Computed values

compound  space group  system  method  remark  result
Ga2SeS  R3m  sheet, 1 layer  HSE06@PBE  -  calculated band gap E_g 3.13 eV
PdPt(100) surface  C2/m, monoclinic  13.7 Å film  PET-OMAD-S (machine-learned potential)  -  surface formation energy 1.62 J m⁻²
silicon disulfide  -  (110) slab, about 10 Å thick  GGA-PBEsol  -  ionization potential 6.75 eV
NiPd3(001) surface  C2/c, monoclinic  6.6 Å film  r²SCAN  doubtful: it includes the strain energy of another functional's geometry  surface formation energy 1.54 J m⁻²
Al4In2PAs5  P3m1, trigonal  Zn_Al (next to 2 Al, 3 As and 3 P), 1 in 12  GGA-PBEsol  -  DOS within ~0.4 eV of E_F 0.350 states/eV per atom
ZrHfC2  R-3m, rhombohedral  Cl_C, 1 in 14  GGA-PBEsol  doubtful  ΔE_sub 0.09 eV
RuIr2NiSi8  Cmmm  Zn substituting for Ir, 1 in 4  r²SCAN  -  cell parameter a 7.871 Å; unit-cell edge length b 11.43 Å; c 3.921 Å; mean distance between the dopant and its 8 nearest neighbours 2.511 Å; ΔV_atom/V_atom 0.756 %
Ni3PtSi4  Pm  -  LDA  -  DOS within ~0.4 eV of E_F 0.294 states/eV per atom
PbSiC2  P6_3mc, hexagonal  -  GGA-PBE  -  cell parameter a 3.408 Å; c 11.41 Å; D_calc 7.503 g/cc; average nearest-neighbor distance 1.987 Å; minimum interatomic distance 1.855 Å
ReMo2(100) surface  Fmmm, orthorhombic  6.2 Å film  GGA-PBEsol  -  DOS within ~0.2 eV of E_F 0.618 states/eV per atom
Ga4Se3Te3  Cm, monoclinic  -  r2SCAN+D3(BJ)  -  DOS within ~0.4 eV of E_F 0.218 states/eV per atom
ZrPtSi  Pnma  -  SCAN  doubtful: it includes the strain energy of another functional's geometry  enthalpy of formation -1.37 eV/atom
FeLaSi  P4/nmm, tetragonal  neutral V_Si, 24-atom cell  GGA-PBEsol  -  average nearest-neighbor outward relaxation at the defect site -0.037 Å; maximum host-atom displacement 0.131 Å
NaCl-type lithium hydride(001) surface  -  4.0 Å film  RPBE  -  electron affinity 1.68 eV
SiSn  Pm, monoclinic  -  GGA-PBEsol  -  volume per atom 27.7 Å3/atom
BeZrSi(11-20) surface  P6_3/mmc, hexagonal  3.7 Å film  GGA-PBE  -  vacuum work function 4.19 eV
Ta2NbB2  P4/mbm  -  GGA-PBEsol  -  DOS within ~0.4 eV of E_F 0.295 states/eV per atom
SnGeSiN4  Pm, monoclinic  Ga_Sn (site 1 of 2), 1 in 4  HSEsol  doubtful  M_tot per cell 1 μB
silver subfluoride (Ag2F)  -  H_F, 25% H  AM05  doubtful  DOS within ~0.4 eV of E_F 0.152 states/eV per atom
half-Heusler TiCoSb  F-43m  (110) surface, 12.5 Å film  GGA-PBE  -  surface formation energy 1.73 J m⁻²
Y2Si3N4O3  P-421m  (100) surface, 3.8 Å film  GGA-PBE  doubtful: it includes the strain energy of another functional's geometry  surface formation energy 1.67 J m⁻²
bismuth oxyselenide(100) surface  I4/mmm, tetragonal  7.7 Å film  PBE+D3(BJ)  doubtful: it includes the strain energy of another functional's geometry  surface formation energy 0.79 J m⁻²
RePb2NaO6  Fm-3m, cubic  -  GGA-PBEsol  -  highest Γ-point phonon frequency of the simulation cell 850.4 1/cm
scandium tantalate(010) surface  C2/c, monoclinic  16.2 Å film  r²SCAN  -  electron affinity 2.87 eV
GaAlCu2S4  I-4, tetragonal  neutral Cu_Al, 32-atom cell, from the pure elements  r²SCAN  -  defect formation energy 2.60 eV
GaInSbP  Cm, monoclinic  -  PET-OMat-S+D3(BJ) (machine-learned potential)  -  volume per atom 26.9 Å3/atom
Ge4SSe2Te  R3m, rhombohedral  neutral Se_Ge (site 2 of 4), 32-atom cell  GGA-PBE  -  average nearest-neighbor outward relaxation at the defect site 0.143 Å; maximum host-atom displacement 0.299 Å
thallium bismuth telluride  R-3m, rhombohedral  -  PET-OMat-S (machine-learned potential)  -  enthalpy of formation -0.31 eV/atom
wurtzite cadmium telluride  -  neutral Te_Cd, 36-atom cell  r²SCAN  -  calculated energy gap between occupied and unoccupied states 0.868 eV
Zn2CdSe3  P3m1, trigonal  neutral Cd_Zn (site 4 of 4), 48-atom cell  r²SCAN  -  calculated largest gap near E_F 1.338 eV; calculated energy gap between occupied and unoccupied states 1.338 eV
CaMg2Sb2  P-3m1  (10-11) surface, 7.1 Å film  SevenNet-0 (machine-learned potential)  -  surface formation energy 0.54 J m⁻²
TaVP2O10  Cm  -  HSE06  doubtful: it includes the strain energy of another functional's geometry  enthalpy of mixing ΔH_mix from the C2/m end members VPO5 and TaPO5 13.72 meV atom⁻¹